Computed values

Task: estimate the G0W0@r2SCAN result for rhombohedral sodium acid fluoride [R$\bar{3}$m, rhombohedral].
Answer: calculated least direct gap by G0W0 with spin-orbit coupling 12.73 eV and calculated excess of the least direct gap over the band gap by G0W0 with spin-orbit coupling 0.00 eV